Computed values

formula; symmetry; system; functional; strain energy per atom [meV atom⁻¹]; mean biaxial stress (tension positive) [GPa]
Be2Mn; P63/mmc; (0001)-plane biaxial strain: +1.6%, cell clamped out of plane; PET-MAD-S 1.6 (machine-learned potential); 5.475; 6.488